DFT results

hexagonal LaAs (P6<sub>3</sub>/mmc, #194), initially NiAs-type
functional: r²SCAN
Voigt–Reuss–Hill shear modulus: 36.28 GPa
VRH-averaged elastic modulus E: 91.87 GPa
ΔE relative to the B1 phase: 207.6 meV per atom

HfS<sub>2</sub>, atomically thin sheet
functional: PBE
remark: without LO-TO splitting
top zone-centre optical mode: 316 cm^-1